crystal; symmetry; system; functional; result
cubic BaF2; Fm-3m; neutral Ba vacancy, 24-atom cell, F-rich; PBEsol; defect formation energy 1.91 eV
orthorhombic IrSi; -; (100)-oriented surface, 13.9 Å film; PET-OMAD-S (machine-learned potential); surface energy 2.76 J/m²
trigonal Ga2La3Mg3Tl; P3; neutral lanthanum antisite on the magnesium site, 27-atom cell, from the pure elements; PBE; defect formation energy 0.86 eV
orthorhombic PdSi2Ti; Pmn21; -; PET-OMAD-S (machine-learned potential); energy of formation -0.62 eV per atom